formula, symmetry, system, functional, remark, result
Si-terminated HfSi(210) (lattice constants b < c < a) with adsorbed SiF3, -, -, rev-vdW-DF2, -, q_Bader(ads) -0.79 e; change in work function due to adsorption of one adsorbate per 1.07 nm² 0.55 eV; highest-frequency harmonic mode of the adsorbate 838 cm^-1
reaction HI* → H* + I* on Ru(0001) precovered with 1.9 (Cp) per nm², -, 1.59 nm² surface supercell, r2SCAN+rVV10//rev-vdW-DF2, the same calculation in rev-vdW-DF2 missed its lab check on clean surfaces' barriers; any barrier to entering the layer is left out, "Ea,app (from the gas-phase reactant) -0.60 eV"
hydroxylated h-La2O3(0001) with 10.0 OH nm⁻², -, "surface O atom (bonded to H and 2 La, and to In of the adsorbate; donating an H bond to O; 0.2 Å above the adsorbate-free surface's top heavy atom) beside the adsorbed product of the step O-H* + InMe3 → O-InMe2* + CH4, θ = 0.83 nm⁻²", r2SCAN ΔSCF on r2SCAN+rVV10 geometries, "its lab check passed, but had no case like this; one of several forms of this termination; the surface is metastable, as it has a lower form; the substrate's O line converged slowly; the product may have lower forms", initial-state component of the O 1s binding energy shift with respect to the substrate line 1.27 eV
ordered PbZr0.5Ti0.5O3, R3m, "Gd substituting for Pb, at the 3a Wyckoff position, CN = 9 (O), d_avg = 2.77 Å, Δμi = 0 for all exchanged species, referenced to the pure elements", r2SCAN with HSE06 band edges, the guest's 4f shell is frozen; not checked against measurements, defect formation energy with EF halfway between the VBM and CBM -5.57 eV; equilibrium charge state for a mid-gap Fermi level 1 e
gas-phase formation of TiH3Cl and BH2Cl from TiH2Cl2 and BH3 via ligand exchange, -, -, collision-limit rate theory on PW6B95-D3(BJ)//ωB97X-D3(BJ), "not checked against measurements; no saddle was found, and the real rate may be far lower; the pair may be trapped as a complex", "log10 k∞ at 100 °C (upper limit, k∞ in cm³ molecule⁻¹ s⁻¹) -24.0; log10 k∞ at 200 °C (upper limit, k∞ in cm³ molecule⁻¹ s⁻¹) -20.8; log10 k∞ at 300 °C (upper limit, k∞ in cm³ molecule⁻¹ s⁻¹) -18.6; log10 k∞ at 400 °C (upper limit, k∞ in cm³ molecule⁻¹ s⁻¹) -17.1"
GaN (10-10) facet with one Ga–NH2 bond per top Ga and one N–H bond per top N, -, "reaction N-H* + WF6 → N-WF5* + HF (first ligand exchange), 0.99 nm² surface cell", RPBE//r2SCAN+rVV10, not checked against measurements; includes a rearrangement of the surface; other bonds change too, adsorption energy E_ads of the reactant (negative = exothermic) -0.06 eV
GaP (gallium monophosphide), -, "B interstitial defect, +1 charge state, 1 × 10²⁰ defects per cm³, at 300 K within the relaxation time approximation, excluding scattering by free carriers", r2SCAN + T-matrix and Boltzmann transport, this method missed its lab check on dopants that give free carriers; the defect's scattering is probably a little low, ν at 50% cumulative κL 1.2 THz; phonon mean free path at 50% cumulative thermal conductivity 440 nm
otherwise H-covered Si(110), -, "band of the Si-H stretch of SiH bonded to three Si (mixed with the Ge-H stretch of GeH3 bonded to Si; 3 modes per cell) at the reacting site after the step Ge2H6(g) → GeH3* + GeH3* (at two bonded surface atoms (bare Si and bare Ge)), 1.3 nm² cell", r2SCAN+rVV10, the product may have lower forms, lowest harmonic normal-mode frequency within the band 2154 cm^-1; maximum harmonic wavenumber among the band's modes 2180 cm^-1; harmonic vibrational wavenumber for light polarised along the surface normal 2167 cm^-1; harmonic vibrational frequency (E ∥ surface) 2155 cm^-1
an antiparallel bilayer of H-WTe2 on PtS2 with its upper layer shifted 5/12 of the cell's long diagonal from AbC CbC stacking, -, "sites lettered from the bottom, anions in capitals, strained to a common lattice, AbC AcA is at 1/3", r2SCAN+rVV10, not checked against measurements, energy relative to AbC AcA stacking 16.13 meV per unit cell; interlayer gap Δz between the interfacial atomic planes 3.253 Å; electrostatic potential jump from the vacuum below to the vacuum above 357.3 mV
Mo2C (molybdenum hemicarbide), Pbcn, "Os diffusion via vacancies, replacing molybdenum, paired with a molybdenum vacancy, with a < c < b", PBEsol on r2SCAN geometries, not checked against measurements; activation energies built on it missed their lab check, "in-plane migration barrier, (010) plane 2.83 eV; upper bound on the barrier to 3D long-range migration, Em 3.04 eV; highest saddle-point energy for solute jumps, relative to the most stable solute–vacancy pair 2.59 eV"
inward migration of atomic oxygen at the (111) surface of copper, -, "5.9 O/nm² (3/cell), weakest-bound adatom, surface → subsurface (≤ 2.15 Å deep), most stable site of each, rest on the surface", RPBE on rescaled rev-vdW-DF2 geometries, not checked against measurements; the saddle leads to a state with another adatom moved, overall energy barrier without zero-point correction 1.30 eV
bare Co(0001) surface, -, "band of the antisymmetric Mo-Cl stretch of Cl bonded to Co and Mo (one mode per cell) at the reacting site after the step MoOCl4 → MoOCl3* + Cl*, 0.8 nm² supercell", DFT-PBEsol, the product may have lower forms, bond length averaged over the stretching bonds 2.352 Å
V_O near the a-HfO2/1L-MoS2 interface, -, "2.1 Å into the amorphous HfO2 from interface 1, total charge +2, reaction: H in the O vacancy + H on a nearby anion → the vacancy + H2", HSE06+D3(BJ), one path at one site in one model; not checked against measurements, Ea (forward) 0.67 eV; reverse barrier 0.29 eV; reaction energy ΔEr (EFS − EIS) 0.38 eV
"clean, distorted cubic TaN(100) surface", -, "surface Ta atom (bonded to 5 N and H, and to C of the adsorbate; 0.6 Å below the adsorbate-free surface's top heavy atom) beside intact adsorbed AlMe2(OiPr), θ = 0.65 nm⁻²", PBEsol ΔSCF on r2SCAN+rVV10 geometries, "its lab check passed, but had no case like this; the thin slab distorts; the surface is metastable, as it has a lower form; the slab is probably too thin, so it may be 0.4 eV off; its calibration, in a metal, may not carry over", "Ta 4f7/2 core-level binding energy (CLBE, Fermi-level reference, aligned to one measured peak) 23.71 eV"
monoclinic HfO2, P21/c, "C on O's site next to Si on Hf's site, charge -1, spin 1/2, on the O site with 4 Hf at a mean 2.20 Å, about C1 symmetry, nucleus: Si with 3 O at 1.66 to 1.74 Å and 1 C at 1.85 Å, part of the defect, 1.85 Å from the atom with the most spin", DFT-HSE06, this charge is never the stable one; the isotropic part lacks core polarization, smallest-magnitude principal value of the ²⁹Si hyperfine tensor 44.4 MHz; ²⁹Si hyperfine parameter A2 (principal values ordered by magnitude) 47.6 MHz; ²⁹Si HF tensor principal value Aii (largest in magnitude) 49.9 MHz
4H-SiC, P63mc, "C on Si's site next to O on C's site, 4H polytype, charge +1, Cs symmetry, local vibrational mode: the 3rd highest of 3, mostly of atoms other than the defect's C and O, in a phonon gap", PBEsol at r2SCAN's lattice, "its lab check passed, but had no case like this", ν_harm 688 cm^-1